DFT results

[r²SCAN] melt-quenched amorphous 46SnO₂–35ZnO–19WO₃ (mol%) (remark: a learned potential made the glass): static dielectric constant = 14.6
[r²SCAN] melt-quenched amorphous 72.2SiO₂–11.1B₂O₃–16.7MgO (mol%) (remark: a learned potential made the glass): static dielectric constant = 4.55
[r²SCAN] melt-quenched amorphous Ge₄₁Se₅₉ (remark: a learned potential made the glass): static dielectric constant = 13.6
[r²SCAN] melt-quenched amorphous Si₀.₅₉B₀.₂₄Zr₀.₁₇O₀.₈₆₃N₀.₆₇₈ (remark: a learned potential made the glass): static dielectric constant = 8.17
[r²SCAN] melt-quenched amorphous 44.9Ta₂O₅–39.1ZrO₂–8.7SiO₂–7.2BaO (mol%) (remark: a learned potential made the glass): static dielectric constant = 18.1
[r²SCAN] melt-quenched amorphous 91.9SiO₂–8.1B₂O₃ (mol%) (remark: a learned potential made the glass): static dielectric constant = 3.58
[r²SCAN] melt-quenched amorphous 58.7In₂O₃–23.8SiO₂–17.5SnO₂ (mol%) (remark: a learned potential made the glass): static dielectric constant = 14.6
[r²SCAN] amorphous Si52B48 oxide (remark: a learned potential made the glass): static dielectric constant = 3.62
[r²SCAN] melt-quenched amorphous Si₄₇Te₂₇Se₂₆ (remark: a learned potential made the glass): static dielectric constant = 9.05
[r²SCAN] melt-quenched amorphous SiON₀.₆₆₇ (remark: a learned potential made the glass): static dielectric constant = 5.93
[r²SCAN] melt-quenched amorphous Si₇₂H₂₀C₈ (density 2.200 g/cm³) (remark: a learned potential made the glass): static dielectric constant = 13.6
[r²SCAN] melt-quenched amorphous Zr₀.₉₁Hf₀.₀₉O₁.₁₀₆N₀.₅₉₆ (remark: a learned potential made the glass): static dielectric constant = 26.5
[r²SCAN] melt-quenched amorphous Al₀.₉₁Hf₀.₀₉O₀.₆₇₈N₀.₅₇₈ (remark: a learned potential made the glass): static dielectric constant = 9.98
[r²SCAN] amorphous Zr59Hf27Y14 oxynitride with 50% N (remark: a learned potential made the glass): static dielectric constant = 26.6
[r²SCAN] amorphous As27Ge27S26Se20 (remark: a learned potential made the glass): static dielectric constant = 11.0
[r²SCAN] melt-quenched amorphous 66.7HfO₂–33.3Y₂O₃ (mol%) (remark: a learned potential made the glass): static dielectric constant = 20.9
[r²SCAN] melt-quenched amorphous Si₀.₆₆Ca₀.₃₄O₀.₅₂₆N₀.₇₅₆ (remark: a learned potential made the glass): static dielectric constant = 9.87
[r²SCAN] amorphous Al74Si18Ba8 oxynitride with 34% N (remark: a learned potential made the glass): static dielectric constant = 8.99
[r²SCAN] melt-quenched amorphous C₄₁Si₃₉N₁₃O₇ (density 2.547 g/cm³) (remark: a learned potential made the glass): static dielectric constant = 10.8
[r²SCAN] amorphous Ge22Si14Te64 (remark: a learned potential made the glass): static dielectric constant = 19.0
[r²SCAN] melt-quenched amorphous Zr₀.₆₆La₀.₂₈Al₀.₀₆O₀.₈₉₆N₀.₆₂₃ (remark: a learned potential made the glass): static dielectric constant = 25.3
[r²SCAN] melt-quenched amorphous Si₀.₆₂Mg₀.₁₇Ba₀.₁₁Al₀.₁O₁.₂₁₅N₀.₃₀₄ (remark: a learned potential made the glass): static dielectric constant = 8.02
[r²SCAN] melt-quenched amorphous Sb₂₈S₄₂Se₃₀ (remark: a learned potential made the glass): static dielectric constant = 17.8
[r²SCAN] melt-quenched amorphous B₆₀H₂₀Si₂₀ (density 1.892 g/cm³) (remark: a learned potential made the glass): static dielectric constant = 11.7